| Formula | Case | Functional | Result |
|---|---|---|---|
| second intermediate in the aqueous cleavage of the Si-N bond of SiF₃-NHSiH₃ (a cluster model of silicon nitride) by water | 1 further explicit water, in pure water, associative path; at this point: adduct | ωB97M-V/SMD//B3LYP-D4 | Si–N(leaving group) Wiberg bond index 0.42; IAO charge on the central Si atom 2.01 e; IAO atomic charge on the departing N atom -0.95 e; Si-O Wiberg bond order (new bond) 0.76 |
| first transition state, in aqueous solution, of Si-N scission in a silicon nitride cluster, Si(OH)₃-NHSiH₃, by the F⁻ anion | 2 further explicit waters, etchant at 1 mol/L, associative path; at this point: Si-F forms | ωB97M-V/SMD//B3LYP-D4 | Si–N(leaving group) Wiberg bond index 0.76; IAO charge on the central Si atom 1.87 e; IAO atomic charge on the departing N atom -1.20 e; Wiberg bond index (WBI) for the incipient Si–F bond 0.19 |
| silicon nitride cluster model Si(NH₂)₂(OH)-N(SiH₃)₂ at the first transition state of its NH₃-facilitated Si–N hydrolysis in water | 3 further explicit waters, etchant at 1 mol/L, associative path; at this point: Si-O forms and 2 H transfers | ωB97M-V/SMD//B3LYP-D4 | Si–N(leaving group) Wiberg bond index 0.64; IAO charge on the central Si atom 1.74 e; IAO atomic charge on the departing N atom -1.34 e; Wiberg bond index (WBI) for the incipient Si–O bond 0.41 |
| the first transition state in the aqueous cleavage of the Si-N bond of Si(OH)3-NH2 (a cluster model of silicon nitride) by F⁻ | 6 further explicit waters, etchant at 1 mol/L, associative path; at this point: Si-F forms | ωB97M-V/SMD//B3LYP-D4 | Si–N(leaving group) Wiberg bond index 0.47; IAO charge on the central Si atom 1.85 e; IAO atomic charge on the departing N atom -0.78 e; Wiberg bond index (WBI) for the incipient Si–F bond 0.18 |